Calculated properties

crystal & case & theory & remark & result \\
\hline
a shorted capacitor of wurtzite AlN (0001) between Hf(0001) electrodes & 8 cation planes thick, hcp Hf strained to fit the film, single domain, at the interface that the polarization points away from & r2SCAN+rVV10 & not checked against measurements; an interface reacted & density of atomic contacts across the interface between film-side N and electrode-side Hf 72.1 per nm²; d_min(N_film–Hf_electrode) 2.21 Å; mean separation of film N and electrode Hf atoms in contact across the interface 2.22 Å; density of atomic contacts across the interface between film-side Al and electrode-side Hf 36.0 per nm²; d_min(Al_film–Hf_electrode) 2.85 Å; mean separation of film Al and electrode Hf atoms in contact across the interface 2.85 Å \\
wurtzite GaN(0001) film sandwiched between Hf-terminated HfN(111) electrodes under short-circuit conditions & 8 cation planes thick, rock-salt HfN strained to fit the film, single domain, at the interface that the polarization points toward & r2SCAN+rVV10 & not checked against measurements; an interface reacted; the film reconstructed here & density of atomic contacts across the interface between film-side N and electrode-side Hf 34.2 per nm²; d_min(N_film–Hf_electrode) 2.10 Å; mean separation of film N and electrode Hf atoms in contact across the interface 2.11 Å; density of atomic contacts across the interface between film-side Ga and electrode-side Hf 34.2 per nm²; d_min(Ga_film–Hf_electrode) 3.46 Å; mean separation of film Ga and electrode Hf atoms in contact across the interface 3.47 Å \\
wurtzite Al0.67Sc0.33N(0001) film sandwiched between Hf-terminated HfN(111) electrodes under short-circuit conditions & 8 cation monolayers, zigzag-chain minority-cation order, rs-HfN epitaxially strained to the film, abrupt interfaces, single-domain state, values for the interface that P points toward & r2SCAN+rVV10 & not checked against measurements & density of atomic contacts across the interface between film-side N and electrode-side Hf 10.9 per nm²; d_min(N_film–Hf_electrode) 2.74 Å; mean separation of film N and electrode Hf atoms in contact across the interface 2.78 Å; density of atomic contacts across the interface between film-side Al and electrode-side Hf 21.7 per nm²; d_min(Al_film–Hf_electrode) 2.91 Å; mean separation of film Al and electrode Hf atoms in contact across the interface 2.92 Å \\